According to PBE+D4, the (110) surface of GaB2As3 (space group Cmc21) (10.7 Å film) (remark: doubtful: it includes the strain energy of another functional's geometry) has a surface energy of 1.1 J/m2.
At the PET-MAD-S 1.6 (machine-learned potential) level, the rhombohedral NbTiC2 (10-10) surface (space group R-3m, No. 166) (4.5 Å slab) shows a surface energy of 4.1 J/m2.